binary-encounter-Bethe (BEB) theory on G0W0 levels//ωB97X-D3(BJ) run on gaseous TeCl(NHMe), name: chloro(methylamido)tellurium (remark: not checked against measurements) finished: total electron impact ionisation cross-section at 10 eV = 0.505 Å², total electron impact ionisation cross-section at 12 eV = 1.40 Å², total electron impact ionisation cross-section at 15 eV = 3.43 Å², total electron impact ionisation cross-section at 20 eV = 6.79 Å², total electron impact ionisation cross-section at 30 eV = 11.2 Å², total electron impact ionisation cross-section at 50 eV = 14.2 Å²
binary-encounter-Bethe (BEB) theory on G0W0 levels//ωB97X-D3(BJ) run on gaseous SiCl2Br, name: bromodichlorosilyl radical (remark: not checked against measurements) finished: total electron impact ionisation cross-section at 10 eV = 0.0781 Å², total electron impact ionisation cross-section at 12 eV = 0.417 Å², total electron impact ionisation cross-section at 15 eV = 2.26 Å², total electron impact ionisation cross-section at 20 eV = 5.84 Å², total electron impact ionisation cross-section at 30 eV = 10.4 Å², total electron impact ionisation cross-section at 50 eV = 13.6 Å²
binary-encounter-Bethe (BEB) theory on G0W0 levels//ωB97X-D3(BJ) run on gaseous AlMe3(PMe3), name: trimethyl(trimethylphosphine)aluminium (remark: not checked against measurements) finished: total electron impact ionisation cross-section at 10 eV = 0.428 Å², total electron impact ionisation cross-section at 12 eV = 1.53 Å², total electron impact ionisation cross-section at 15 eV = 4.62 Å², total electron impact ionisation cross-section at 20 eV = 11.1 Å², total electron impact ionisation cross-section at 30 eV = 20.0 Å², total electron impact ionisation cross-section at 50 eV = 26.4 Å²
binary-encounter-Bethe (BEB) theory on G0W0 levels//ωB97X-D3(BJ) run on gaseous Mg(OMe)2, name: dimethoxomagnesium (remark: not checked against measurements) finished: total electron impact ionisation cross-section at 10 eV = 0.0200 Å², total electron impact ionisation cross-section at 12 eV = 0.797 Å², total electron impact ionisation cross-section at 15 eV = 1.95 Å², total electron impact ionisation cross-section at 20 eV = 4.76 Å², total electron impact ionisation cross-section at 30 eV = 8.67 Å², total electron impact ionisation cross-section at 50 eV = 12.0 Å²
binary-encounter-Bethe (BEB) theory on Hartree-Fock orbitals with an ωB97M-V threshold run on gaseous Hf(OMe)4(PMe3), name: tetramethoxo(trimethylphosphine)hafnium (remark: not checked against measurements) finished: total electron impact ionisation cross-section at 10 eV = 0.272 Å², total electron impact ionisation cross-section at 12 eV = 0.970 Å², total electron impact ionisation cross-section at 15 eV = 3.55 Å², total electron impact ionisation cross-section at 20 eV = 10.2 Å², total electron impact ionisation cross-section at 30 eV = 21.0 Å², total electron impact ionisation cross-section at 50 eV = 30.4 Å²
binary-encounter-Bethe (BEB) theory on Hartree-Fock orbitals with an ωB97M-V threshold run on gaseous RhH3, name: rhodium trihydride (remark: not checked against measurements) finished: total electron impact ionisation cross-section at 10 eV = 0.111 Å², total electron impact ionisation cross-section at 12 eV = 0.525 Å², total electron impact ionisation cross-section at 15 eV = 1.76 Å²
binary-encounter-Bethe (BEB) theory on G0W0 levels//ωB97X-D3(BJ) run on gaseous MoOBr4, name: tetrabromooxomolybdenum (remark: not checked against measurements) finished: total electron impact ionisation cross-section at 10 eV = 0.0404 Å², total electron impact ionisation cross-section at 12 eV = 1.27 Å², total electron impact ionisation cross-section at 15 eV = 4.92 Å², total electron impact ionisation cross-section at 20 eV = 10.8 Å², total electron impact ionisation cross-section at 30 eV = 17.7 Å², total electron impact ionisation cross-section at 50 eV = 22.5 Å²
binary-encounter-Bethe (BEB) theory on Hartree-Fock orbitals with an ωB97M-V threshold run on gaseous AlMe2(NC4H8), name: dimethyl(pyrrolidino)aluminium (remark: not checked against measurements) finished: total electron impact ionisation cross-section at 10 eV = 0.384 Å², total electron impact ionisation cross-section at 12 eV = 0.943 Å², total electron impact ionisation cross-section at 15 eV = 2.85 Å², total electron impact ionisation cross-section at 20 eV = 7.60 Å², total electron impact ionisation cross-section at 30 eV = 14.4 Å², total electron impact ionisation cross-section at 50 eV = 20.0 Å²
binary-encounter-Bethe (BEB) theory on G0W0 levels//ωB97X-D3(BJ) run on gaseous BMe3(NMe3), name: trimethyl(trimethylamine)boron (remark: not checked against measurements) finished: total electron impact ionisation cross-section at 10 eV = 0.0852 Å², total electron impact ionisation cross-section at 12 eV = 0.779 Å², total electron impact ionisation cross-section at 15 eV = 3.15 Å², total electron impact ionisation cross-section at 20 eV = 8.62 Å², total electron impact ionisation cross-section at 30 eV = 16.6 Å², total electron impact ionisation cross-section at 50 eV = 22.9 Å²
binary-encounter-Bethe (BEB) theory on G0W0 levels//ωB97X-D3(BJ) run on gaseous RhBr(CO), name: bromo(carbonyl)rhodium (remark: not checked against measurements) finished: total electron impact ionisation cross-section at 10 eV = 0.217 Å², total electron impact ionisation cross-section at 12 eV = 1.22 Å², total electron impact ionisation cross-section at 15 eV = 3.22 Å², total electron impact ionisation cross-section at 20 eV = 6.03 Å², total electron impact ionisation cross-section at 30 eV = 9.87 Å², total electron impact ionisation cross-section at 50 eV = 12.8 Å²
binary-encounter-Bethe (BEB) theory on Hartree-Fock orbitals with an ωB97M-V threshold run on gaseous MoCl4(OiPr), name: tetrachloro(isopropoxo)molybdenum (remark: not checked against measurements; its ionization threshold is unsure) finished: total electron impact ionisation cross-section at 10 eV = 0.0786 Å²
binary-encounter-Bethe (BEB) theory on G0W0 levels//ωB97X-D3(BJ) run on gaseous AsPhCl2, name: dichloro(phenyl)arsine (remark: not checked against measurements) finished: total electron impact ionisation cross-section at 10 eV = 0.110 Å², total electron impact ionisation cross-section at 12 eV = 1.19 Å², total electron impact ionisation cross-section at 15 eV = 4.23 Å², total electron impact ionisation cross-section at 20 eV = 9.82 Å², total electron impact ionisation cross-section at 30 eV = 17.6 Å², total electron impact ionisation cross-section at 50 eV = 23.5 Å²
binary-encounter-Bethe (BEB) theory on G0W0 levels//ωB97X-D3(BJ) run on gaseous In(NHMe)3, name: tris(methylamido)indium (remark: not checked against measurements) finished: total electron impact ionisation cross-section at 10 eV = 0.716 Å², total electron impact ionisation cross-section at 12 eV = 1.84 Å², total electron impact ionisation cross-section at 15 eV = 3.97 Å², total electron impact ionisation cross-section at 20 eV = 8.62 Å², total electron impact ionisation cross-section at 30 eV = 15.3 Å², total electron impact ionisation cross-section at 50 eV = 21.0 Å²
binary-encounter-Bethe (BEB) theory on G0W0 levels//ωB97X-D3(BJ) run on gaseous ReCl2, name: rhenium dichloride (remark: not checked against measurements) finished: total electron impact ionisation cross-section at 10 eV = 0.0677 Å², total electron impact ionisation cross-section at 12 eV = 0.450 Å², total electron impact ionisation cross-section at 15 eV = 2.51 Å², total electron impact ionisation cross-section at 20 eV = 5.77 Å², total electron impact ionisation cross-section at 30 eV = 9.69 Å², total electron impact ionisation cross-section at 50 eV = 12.4 Å²
binary-encounter-Bethe (BEB) theory on G0W0 levels//ωB97X-D3(BJ) run on gaseous WCl4(OH), name: tetrachloro(hydroxo)tungsten (remark: not checked against measurements) finished: total electron impact ionisation cross-section at 10 eV = 0.0988 Å², total electron impact ionisation cross-section at 12 eV = 0.453 Å², total electron impact ionisation cross-section at 15 eV = 2.86 Å², total electron impact ionisation cross-section at 20 eV = 7.85 Å², total electron impact ionisation cross-section at 30 eV = 14.4 Å², total electron impact ionisation cross-section at 50 eV = 19.4 Å²
binary-encounter-Bethe (BEB) theory on G0W0 levels//ωB97X-D3(BJ) run on gaseous Al(tBu)Cl2, name: (tert-butyl)dichloroaluminium (remark: not checked against measurements) finished: total electron impact ionisation cross-section at 10 eV = 0.0108 Å², total electron impact ionisation cross-section at 12 eV = 0.318 Å², total electron impact ionisation cross-section at 15 eV = 2.63 Å², total electron impact ionisation cross-section at 20 eV = 7.80 Å², total electron impact ionisation cross-section at 30 eV = 14.9 Å², total electron impact ionisation cross-section at 50 eV = 20.3 Å²
binary-encounter-Bethe (BEB) theory on G0W0 levels//ωB97X-D3(BJ) run on gaseous Si(vinyl)2, name: divinylsilicon (remark: not checked against measurements) finished: total electron impact ionisation cross-section at 10 eV = 0.454 Å², total electron impact ionisation cross-section at 12 eV = 1.47 Å², total electron impact ionisation cross-section at 15 eV = 3.35 Å², total electron impact ionisation cross-section at 20 eV = 6.60 Å², total electron impact ionisation cross-section at 30 eV = 11.1 Å², total electron impact ionisation cross-section at 50 eV = 14.1 Å²
binary-encounter-Bethe (BEB) theory on G0W0 levels//ωB97X-D3(BJ) run on gaseous GeMe3(iPr), name: isopropyltrimethylgermane (remark: not checked against measurements) finished: total electron impact ionisation cross-section at 10 eV = 0.0640 Å², total electron impact ionisation cross-section at 12 eV = 0.793 Å², total electron impact ionisation cross-section at 15 eV = 3.07 Å², total electron impact ionisation cross-section at 20 eV = 8.53 Å², total electron impact ionisation cross-section at 30 eV = 16.1 Å², total electron impact ionisation cross-section at 50 eV = 21.8 Å²
binary-encounter-Bethe (BEB) theory on G0W0 levels//ωB97X-D3(BJ) run on gaseous SiCpF2, name: (cyclopentadienyl)difluorosilicon (remark: not checked against measurements) finished: total electron impact ionisation cross-section at 10 eV = 0.239 Å², total electron impact ionisation cross-section at 12 eV = 0.893 Å², total electron impact ionisation cross-section at 15 eV = 2.24 Å², total electron impact ionisation cross-section at 20 eV = 5.41 Å², total electron impact ionisation cross-section at 30 eV = 10.6 Å², total electron impact ionisation cross-section at 50 eV = 15.2 Å²
binary-encounter-Bethe (BEB) theory on G0W0 levels//ωB97X-D3(BJ) run on gaseous RuBr2(CO), name: dibromo(carbonyl)ruthenium (remark: not checked against measurements) finished: total electron impact ionisation cross-section at 10 eV = 0.105 Å², total electron impact ionisation cross-section at 12 eV = 1.11 Å², total electron impact ionisation cross-section at 15 eV = 3.73 Å², total electron impact ionisation cross-section at 20 eV = 7.60 Å², total electron impact ionisation cross-section at 30 eV = 12.7 Å², total electron impact ionisation cross-section at 50 eV = 16.4 Å²
binary-encounter-Bethe (BEB) theory on Hartree-Fock orbitals with an ωB97M-V threshold run on gaseous Pt(OAc), name: (acetato)platinum (remark: not checked against measurements; its ionization threshold is unsure) finished: total electron impact ionisation cross-section at 10 eV = 0.172 Å², total electron impact ionisation cross-section at 12 eV = 0.676 Å², total electron impact ionisation cross-section at 15 eV = 2.04 Å²
binary-encounter-Bethe (BEB) theory on G0W0 levels//ωB97X-D3(BJ) run on gaseous PbI3, name: lead triiodide (remark: not checked against measurements; too low, as an outer core shell is left out) finished: total electron impact ionisation cross-section at 10 eV = 0.309 Å², total electron impact ionisation cross-section at 12 eV = 3.10 Å², total electron impact ionisation cross-section at 15 eV = 7.65 Å², total electron impact ionisation cross-section at 20 eV = 13.1 Å², total electron impact ionisation cross-section at 30 eV = 19.0 Å², total electron impact ionisation cross-section at 50 eV = 21.6 Å²
binary-encounter-Bethe (BEB) theory on G0W0 levels//ωB97X-D3(BJ) run on gaseous Zr(SiH3)(NMe2)3, name: tris(dimethylamido)(silyl)zirconium (remark: not checked against measurements) finished: total electron impact ionisation cross-section at 10 eV = 1.29 Å², total electron impact ionisation cross-section at 12 eV = 3.29 Å², total electron impact ionisation cross-section at 15 eV = 7.37 Å², total electron impact ionisation cross-section at 20 eV = 15.6 Å², total electron impact ionisation cross-section at 30 eV = 26.8 Å², total electron impact ionisation cross-section at 50 eV = 35.2 Å²
binary-encounter-Bethe (BEB) theory on G0W0 levels//ωB97X-D3(BJ) run on gaseous ReO2Me, name: methyldioxorhenium (remark: not checked against measurements) finished: total electron impact ionisation cross-section at 10 eV = 0.149 Å², total electron impact ionisation cross-section at 12 eV = 0.471 Å², total electron impact ionisation cross-section at 15 eV = 1.48 Å², total electron impact ionisation cross-section at 20 eV = 3.91 Å², total electron impact ionisation cross-section at 30 eV = 7.34 Å², total electron impact ionisation cross-section at 50 eV = 10.3 Å²
binary-encounter-Bethe (BEB) theory on Hartree-Fock orbitals with an ωB97M-V threshold run on gaseous Sc(NHMe)3, name: tris(methylamido)scandium (remark: not checked against measurements) finished: total electron impact ionisation cross-section at 10 eV = 0.531 Å², total electron impact ionisation cross-section at 12 eV = 1.47 Å², total electron impact ionisation cross-section at 15 eV = 3.32 Å², total electron impact ionisation cross-section at 20 eV = 7.50 Å², total electron impact ionisation cross-section at 30 eV = 13.4 Å², total electron impact ionisation cross-section at 50 eV = 18.4 Å²
binary-encounter-Bethe (BEB) theory on G0W0 levels//ωB97X-D3(BJ) run on gaseous SiClI3, name: chlorotriiodosilane (remark: not checked against measurements) finished: total electron impact ionisation cross-section at 10 eV = 0.0514 Å², total electron impact ionisation cross-section at 12 eV = 1.98 Å², total electron impact ionisation cross-section at 15 eV = 6.09 Å², total electron impact ionisation cross-section at 20 eV = 11.9 Å², total electron impact ionisation cross-section at 30 eV = 18.7 Å², total electron impact ionisation cross-section at 50 eV = 22.5 Å²
binary-encounter-Bethe (BEB) theory on G0W0 levels//ωB97X-D3(BJ) run on gaseous Mg(OiPr)2, name: diisopropoxomagnesium (remark: not checked against measurements) finished: total electron impact ionisation cross-section at 10 eV = 0.117 Å², total electron impact ionisation cross-section at 12 eV = 0.953 Å², total electron impact ionisation cross-section at 15 eV = 3.30 Å², total electron impact ionisation cross-section at 20 eV = 8.72 Å², total electron impact ionisation cross-section at 30 eV = 16.5 Å², total electron impact ionisation cross-section at 50 eV = 22.9 Å²
binary-encounter-Bethe (BEB) theory on G0W0 levels//ωB97X-D3(BJ) run on gaseous WH2Cl, name: chlorodihydridotungsten (remark: not checked against measurements) finished: total electron impact ionisation cross-section at 10 eV = 0.256 Å², total electron impact ionisation cross-section at 12 eV = 0.767 Å², total electron impact ionisation cross-section at 15 eV = 2.50 Å², total electron impact ionisation cross-section at 20 eV = 5.19 Å², total electron impact ionisation cross-section at 30 eV = 8.28 Å², total electron impact ionisation cross-section at 50 eV = 10.2 Å²
binary-encounter-Bethe (BEB) theory on Hartree-Fock orbitals with an ωB97M-V threshold run on gaseous MoCl4(OtBu), name: (tert-butoxo)tetrachloromolybdenum (remark: not checked against measurements; its ionization threshold is unsure) finished: total electron impact ionisation cross-section at 10 eV = 0.0810 Å²
binary-encounter-Bethe (BEB) theory on G0W0 levels//ωB97X-D3(BJ) run on gaseous RuH2(PF3)2, name: dihydridobis(trifluorophosphine)ruthenium (remark: not checked against measurements) finished: total electron impact ionisation cross-section at 10 eV = 0.211 Å², total electron impact ionisation cross-section at 12 eV = 0.847 Å², total electron impact ionisation cross-section at 15 eV = 2.34 Å², total electron impact ionisation cross-section at 20 eV = 5.40 Å², total electron impact ionisation cross-section at 30 eV = 11.1 Å², total electron impact ionisation cross-section at 50 eV = 16.5 Å²
binary-encounter-Bethe (BEB) theory on G0W0 levels//ωB97X-D3(BJ) run on gaseous SnMe2(OMe)2, name: dimethoxodimethyltin (remark: not checked against measurements) finished: total electron impact ionisation cross-section at 10 eV = 0.00867 Å², total electron impact ionisation cross-section at 12 eV = 0.723 Å², total electron impact ionisation cross-section at 15 eV = 2.40 Å², total electron impact ionisation cross-section at 20 eV = 6.92 Å², total electron impact ionisation cross-section at 30 eV = 13.4 Å², total electron impact ionisation cross-section at 50 eV = 18.8 Å²
binary-encounter-Bethe (BEB) theory on G0W0 levels//ωB97X-D3(BJ) run on gaseous Ru(O)H, name: hydridooxoruthenium (remark: not checked against measurements) finished: total electron impact ionisation cross-section at 10 eV = 0.152 Å², total electron impact ionisation cross-section at 12 eV = 0.661 Å², total electron impact ionisation cross-section at 15 eV = 1.83 Å², total electron impact ionisation cross-section at 20 eV = 3.68 Å², total electron impact ionisation cross-section at 30 eV = 5.95 Å², total electron impact ionisation cross-section at 50 eV = 7.74 Å²